Calculated properties

Crystal	Space group	System	Method	Electron effective mass [electron masses]
C6H9N3O2	P21	-	HSE12s	3.17
tetragonal PbZnCdSe₄	I-4	using the CdZnSnSe₄ cell parameters	TPSS	0.08